First-principles data

According to B3LYP-D4/C-PCM, the acid-hydrolysis transition state for the Ta-O bond of TaO(OH)2-OTaO(OH)2 (Ta2O5 cluster) with H3O⁺ in water (6 further explicit waters, etchant at 1 mol/L, hydrolysis; at this point: Ta-O breaks) has a d(Ta–O) for the bond to the leaving group of 3.066 Å and an imaginary frequency magnitude of 130 cm-1. At the ωB97X-D3(BJ) level, the gas-phase formation of TaH4(CH3O) and BH2OCH3 from TaH3(CH3O)2 and BH3 via ligand exchange shows a length of the reacting Ta–O bond in the first reactant of 1.86 Å, a MBO(Ta–O) for the reacting bond in the first reactant of 1.14, a first reactant's Hirshfeld charge on tantalum of 0.59 e, a B–H bond length (reacting bond, second reactant) of 1.20 Å, a second-reactant Mayer bond order for the B–H bond that undergoes reaction of 0.98 and a net atomic charge of B in the second reactant from Hirshfeld analysis of 0.18 e. According to ωB97X-D3(BJ), the gas-phase formation of Ta(NH2NH)(CH3O)4 and CH3OH from Ta(CH3O)5 and N2H4 by protonolysis has a length of the reacting Ta–O bond in the first reactant of 1.92 Å, a MBO(Ta–O) for the reacting bond in the first reactant of 1.05, a first reactant's Hirshfeld charge on tantalum of 0.87 e, a H–N bond length (reacting bond, second reactant) of 1.02 Å and a second-reactant Mayer bond order for the H–N bond that undergoes reaction of 0.99. At the B3LYP-D4/C-PCM level, the second transition state (TS2) in the mechanism by which H3PO4 cleaves the Ta–O bond of TaO(OH)2-OTaO(OH)2 (a cluster representing Ta2O5) in water (3 further explicit waters, etchant at 1 mol/L, a path on which the metal first binds the new group; at this point: H transfer) shows a d(Ta–O) for the bond to the leaving group of 2.035 Å and an imaginary frequency magnitude of 898 cm-1. According to B3LYP-D4/C-PCM, the first transition state in the aqueous cleavage of the Ta-O bond of TaO(OH)2-OTaO(OH)2 (a cluster model of Ta2O5) by H3PO4 (6 further explicit waters, etchant at 1 mol/L, a path on which the metal first binds the new group; at this point: Ta-O forms) has a d(Ta–O) for the bond to the leaving group of 1.903 Å, an imaginary frequency magnitude of 94 cm-1, an internuclear distance of the nascent Ta–O bond of 2.837 Å and a forming bond–leaving group bond angle of 80 deg.